Simulation summary

* Bi₄AsO₄I (space group #12): r2SCAN+D3(BJ) CBM effective mass 0.17 m₀
* γ-TiCu, -0.5% (100) biaxial strain: WC (remark: doubtful: it includes the strain energy of another functional's geometry) strain energy 0.281 meV per atom
* SrPbHf₂O₆ (space group #123), same cell size and shape as SrPbTi₂O₆: GGA-PBE (remark: doubtful) CBM effective mass 0.83 m₀
* KLaTe₂ (space group #166), -3% strain along [11̄00], no Poisson relaxation: GGA-PBEsol (remark: without LO-TO splitting) highest-frequency Γ mode without LO–TO splitting 153 cm-1